Computed values

Cd2SiO4 (Fddd), (001) surface, 14.8 Å film
functional: HSE06
ionization potential (IP): 7.66 eV

RbLiSe(100) (P4/nmm, tetragonal), 20.5 Å slab
functional: HSE06
ionization potential (IP): 4.55 eV

K2NaNbSe4, film, in (100) orientation,, thickness ≈ 12 Å, indices referred to the ordered cell
functional: HSE06
ionization potential (IP): 6.15 eV

Cd4ZnSe2Te3 (Imm2), (010) surface, 6.6 Å film
functional: HSE06
ionization potential (IP): 5.73 eV

SnPtO4, Ge substituting for Sn (GeSn) in a sheet, 25% Ge substitution
functional: HSEsol
ionization potential (IP): 8.70 eV

RbPS3(110) (Immm, orthorhombic), 21.4 Å slab
functional: r2SCAN+D3(BJ)
ionization potential (IP): 5.31 eV

SiTe (C2, monoclinic), freestanding sheet, 1-layer slab
functional: HSE06+D3
ionization potential (IP): 4.57 eV

Pb3CdSeTe3(010) (Amm2, orthorhombic), 22.0 Å slab
functional: HSE06
ionization potential (IP): 4.81 eV

CaHgO2(11-20) (P6_3/mmc, hexagonal), 5.3 Å slab
functional: SOGGA
ionization potential (IP): 4.45 eV

KClF2(11-20) (R-3m, rhombohedral), 10.8 Å slab
functional: SCAN+rVV10
ionization potential (IP): 6.56 eV

SrAuAs(11-20) (P-6m2, hexagonal), 8.9 Å slab
functional: r2SCAN
ionization potential (IP): 3.74 eV

Ga5P2AsSb2 (Imm2), (100) surface, 8.1 Å film
functional: r2SCAN+rVV10
ionization potential (IP): 4.84 eV

Sc2Zr2O7(010) (C2/m, monoclinic), 13.3 Å slab
functional: HSE12
ionization potential (IP): 8.11 eV

SnPt3S8, neutral vacant S site (VS) (site 2 of 4) in a sheet, 36-atom supercell
functional: HSE06
remark: doubtful
ionization potential (IP): 6.29 eV

La2Pt2SbP (P3m1), (11-20) surface, 6.6 Å film
functional: optB88-vdW
ionization potential (IP): 3.98 eV

CdHg4SSe4(010) (Imm2, orthorhombic), 8.6 Å slab
functional: HSE12s
ionization potential (IP): 6.01 eV